DFT results

Compound; Symmetry; Method; Electron density of states mass [m_e]; Effective density of conduction states at 300 K [per cm³]; Distance to the next conduction band [eV]; Hole mass [m_e]; Hole density of states mass [m_e]; Effective density of valence states at 300 K [per cm³]
Cs3HoF6; C2/m, #12; DFT (r2SCAN); 0.49; 8.7e+18; 1.39; 7.7; 8.5; 6.2e+20